Calculated properties

Q: What does r2SCAN+rVV10 give for perovskite SrTiO3 with 1 Si for Ti in 8 formula units (stress-free, space group R-3) (remark: not checked against measurements)?
A: The O character of the VBM is 0.98 and the normalized projection of the CBM onto Ti atoms is 0.95.